Computed values

substitutional S (for Al) at the Al₃Sc/wurtzite-AlN (111)/(0001̄) coincidence interface, AlN N-terminated, 1 solute per 1.16 nm², 4:13 surface unit cell match, twist angle 13.9°, AlN strain 3.2% and 3.2% by r2SCAN (remark: not checked against measurements; an idealized interface, with no sites tried inside the AlN; the solute relaxes over 1 Å off that site) -> segregation energy from a substitutional site in bulk Al3Sc (negative if bound) (most stable site) -2.12 eV
monoclinic HfO₂ [P2₁/c, monoclinic], Pb incorporated on the Hf sublattice, charge +1, spin 1/2, about C1 symmetry, nucleus: Pb with 7 O at 2.10 to 2.35 Å, part of the defect, 2.35 Å from the atom with the most spin by PBEsol on HSE06 geometries -> net spin on the atom (in its Voronoi cell) -0.003 electrons